DFT results

According to PBEsol ΔSCF on r²SCAN geometries, Sn on Hf's site next to interstitial Li in monoclinic HfO2 [P21/c] (charge +1, atom: Sn with 7 O at 2.05 to 2.53 Å and 1 Li at 2.41 Å, part of the defect) (remark: such values missed their lab check, which had only other elements) has a Sn 3d XPS chemical shift vs. Sn on the Hf site (q = 0) of 0.24 eV.